First-principles data

- VSe (space group P63/mmc), +2% biaxial strain in the (0001) plane, other dimensions held: TASK (remark: not the ground state) net magnetic moment μ 1.50 μB/atom
- Fe$_{3}$Co$_{3}$Pd$_{2}$ (space group P4mm, tetragonal), external pressure of 12 GPa: EAM (force field) V/N 11.5 Å3/atom
- Pt5Sn2 (space group P4/mmm): DFT (PBEsol) DOS near E$_{F}$ (about ±0.2 eV) 0.200 states/eV per atom, Voigt–Reuss–Hill shear modulus 68.18 GPa, Young's modulus E in the Hill approximation 183.6 GPa, elastic stiffness constant C$_{11}$ 265.0 GPa, elastic stiffness constant C$_{12}$ 165.6 GPa, elastic stiffness constant C$_{13}$ 168.7 GPa
- Rb$_{2}$Sc$_{2}$As$_{2}$S (space group I4/mmm, tetragonal): PET-MAD-S 1.6 (machine-learned potential) Voigt–Reuss–Hill shear modulus 20.53 GPa, Young's modulus E in the Hill approximation 49.93 GPa, elastic stiffness constant C$_{11}$ 103.1 GPa, elastic stiffness constant C$_{12}$ 15.03 GPa, elastic stiffness constant C$_{13}$ 4.70 GPa, elastic stiffness constant C$_{33}$ 39.40 GPa
- FeTi$_{2}$Ga$_{2}$ (space group P4/mbm, tetragonal): SevenNet-0 (machine-learned potential) elastic stiffness constant C$_{11}$ 8.14 GPa, elastic stiffness constant C$_{12}$ 207.9 GPa, elastic stiffness constant C$_{13}$ 95.00 GPa, elastic stiffness constant C$_{33}$ 160.4 GPa, elastic stiffness constant C$_{44}$ 70.29 GPa
- Pd$_{2}$Al (space group P6$_{3}$/mmc, hexagonal): PET-MAD-S 1.6 (machine-learned potential) V/N 14.5 Å3/atom
- H$_{6}$NiO$_{3}$F$_{3}$ (space group R3m, rhombohedral): PET-OMat-S (machine-learned potential) lowest zone-centre optic mode frequency (negative when imaginary) 27.75 cm^-1
- BaHfAs2 (space group P63/mmc): SevenNet-l3i5 (machine-learned potential) bulk modulus B$_{0}$ 69 GPa